Computed values

Crystal & Functional & Remark & Result \\
\hline
SnO2(100) [P42/mnm]/PtS(110) [P42/mmc] stack & r2SCAN+rVV10 with HSE06 band edges & - & valence band offset E_v(film) − E_v(substrate) -2.63 eV; conduction band offset E_c(film) − E_c(substrate) -1.34 eV \\
Pb2ZrTiO6(110) [I4mm] [perovskite (100)]/SiSe2(010) [Ibam] stack & r2SCAN+rVV10 with HSE06 band edges & - & valence band offset E_v(film) − E_v(substrate) 1.23 eV \\
Fm-3m PbS(100) on Pnma SrHfO3(010) & r2SCAN+rVV10 with HSE06 band edges & - & valence band offset E_v(film) − E_v(substrate) 2.87 eV \\
MgSiAs2(101) [I-42d]/ZnGeAs2(101) [I-42d] stack, fit 3 & r2SCAN+rVV10 with HSE06 band edges & not checked against measurements & valence band offset E_v(film) − E_v(substrate) -0.63 eV; conduction band offset E_c(film) − E_c(substrate) 0.10 eV \\
Ca2SiO4(100) [Pnma]/NaErS2(0001) [R-3m] stack & r2SCAN+rVV10 with HSE06 band edges & 4f levels left out & valence band offset E_v(film) − E_v(substrate) -1.37 eV; conduction band offset E_c(film) − E_c(substrate) 1.42 eV \\
AlInN2(100) [Pmc21] [wurtzite (11-20)]/BaSrTi2O6(110) [I4mm] [perovskite (100)] stack & r2SCAN+rVV10 with HSE06 band edges & - & valence band offset E_v(film) − E_v(substrate) 0.89 eV; conduction band offset E_c(film) − E_c(substrate) 0.10 eV \\
Ibam Na3AgO2(001) on Cmc21 Bi2SiO5(100) & r2SCAN+rVV10 with HSE06 band edges & - & valence band offset E_v(film) − E_v(substrate) 1.91 eV \\
Cu2HgSiTe4(110) [I-42m]/ScAlN2(110) [Pmc21] [wurtzite (10-10)] stack & r2SCAN+rVV10 with HSE06 band edges & - & valence band offset E_v(film) − E_v(substrate) 1.05 eV; conduction band offset E_c(film) − E_c(substrate) -2.46 eV \\
AlAs(110) [F-43m]/CuGaSe2(110) [I-42d] stack, fit 3 & r2SCAN+rVV10 with dielectric-dependent hybrid r2SCAN band edges & this method missed its lab check & valence band offset E_v(film) − E_v(substrate) -0.28 eV; conduction band offset E_c(film) − E_c(substrate) 0.64 eV \\
R-3m SrNiF6(11-20) on P63/mmc MoSe2(0001) & r2SCAN+rVV10 with HSE06 band edges & - & valence band offset E_v(film) − E_v(substrate) -3.13 eV; conduction band offset E_c(film) − E_c(substrate) -0.70 eV \\
R3m InSe(0001) on Ama2 Sr2SnS4(010) & r2SCAN+rVV10 with HSE06 band edges & - & valence band offset E_v(film) − E_v(substrate) -0.11 eV; conduction band offset E_c(film) − E_c(substrate) -2.57 eV \\
CuInO2(01-12) [R-3m]/TlInSe2(110) [I4/mcm] stack & r2SCAN+rVV10 with HSE06 band edges & - & valence band offset E_v(film) − E_v(substrate) -0.36 eV \\
InGaSb2(112) [P-4m2] [zincblende (110)]/CdZnTe2(112) [P-4m2] [zincblende (110)] stack, fit 2 & r2SCAN+rVV10 with dielectric-dependent hybrid r2SCAN band edges & not checked against measurements & valence band offset E_v(film) − E_v(substrate) 0.93 eV; conduction band offset E_c(film) − E_c(substrate) -0.83 eV \\
CuAlS2(110) [I-42d]/HfS3(001) [P21/m] stack & r2SCAN+rVV10 with HSE06 band edges & - & valence band offset E_v(film) − E_v(substrate) 0.96 eV; conduction band offset E_c(film) − E_c(substrate) 2.16 eV \\
BiOF(001) [P4/nmm]/Cs2TeCl6(100) [Fm-3m] stack & r2SCAN+rVV10 with HSE06 band edges & - & valence band offset E_v(film) − E_v(substrate) -1.57 eV \\
NdAlO3(11-20) [R-3c]/TiNiSn(110) [F-43m] stack & r2SCAN+rVV10 with HSE06 band edges & 4f levels left out & valence band offset E_v(film) − E_v(substrate) -3.75 eV; conduction band offset E_c(film) − E_c(substrate) 1.33 eV \\